Calculated properties

MgHfPt₂ in Cmcm
functional: DFT (r2SCAN)
⟨q_Bader⟩(Mg): 1.62 e
⟨q_Bader⟩(Hf): 1.90 e
⟨q_Bader⟩(Pt): -1.76 e